Calculated properties

Formula	Space group	Case	Functional	Remark	Result
free-standing ZrO2 slab (parent phase: monoclinic P21/c, orientation: (001), cation layers: 6)	-	1 substitutional (NH)_O per 27 Å² of each surface	LDA on r2SCAN+rVV10 geometries	not checked against measurements	surface energy (mean of both faces, relative to the crystal and free NH3 and H2O at 0 K) 2.47 J/m2; energy relative to the bulk monoclinic (P21/c) phase and free NH3 and H2O at 0 K 691.0 meV per cation; energy change from the bare film (per O replaced by NH, taking up NH3 and giving off H2O, negative if favorable) 1.064 eV
a free-standing (101) film of 5 cation layers cut from tetragonal (P42/nmc) HfO2	-	indexed on a 3.6 × 3.6 × 5.2 Å cell, with 1 × (O added as a peroxide) on each face per 45 Å² cell	LDA on r2SCAN+rVV10 geometries	not checked against measurements	surface energy (mean of both faces, relative to the crystal and free O2 at 0 K) 1.28 J/m2; energy relative to the bulk monoclinic (P21/c) phase and free O2 at 0 K 472.2 meV per cation; energy of the crystal that it was cut from relative to the bulk monoclinic (P21/c) phase 114.6 meV per cation; energy change from the bare film (per O added as a peroxide, taking up O2, negative if favorable) -0.545 eV; magnitude of the difference between its faces' vacuum levels 0.00 eV
free-standing Hf0.5Zr0.5O2 slab (parent phase: monoclinic P21/c, orientation: (100), cation layers: 12)	-	Hf/Zr/Hf/Zr plane sequence, bare faces	r2SCAN+rVV10	not checked against measurements	surface energy (mean of both faces) 2.06 J/m2; energy relative to the bulk monoclinic (P21/c) phase 294.5 meV per cation; magnitude of the difference between its faces' vacuum levels 0.00 eV
PtSi(111) surface	Pnma	outer planes as cut: Pt/Si/Si/Pt at depths of 0.0/0.1/0.2/0.3 Å, axes: 5.7 × 3.6 × 6.0 Å	r2SCAN+rVV10//rev-vdW-DF2	not checked against measurements	surface energy 1.74 J/m2
unsupported (001) thin film of brookite-phase TiO2 with 6 cation layers	-	indexed with a = 9.2 Å, b = 5.4 Å, c = 5.1 Å, coverage of 7 H2O per 50 Å² on each surface	one-shot HSE06 on r2SCAN+rVV10 orbitals and geometries	the same calculation in r2SCAN+rVV10 missed its lab check	surface energy (mean of both faces, relative to the crystal and free H2O at 0 K) -0.64 J/m2; energy change from the bare film (per H2O taken up, negative if favorable) -0.703 eV